We ran DFT-HSE06 on WMoVC<sub>3</sub> (space group P-6) and found that its calculated band gap is 0.0 eV.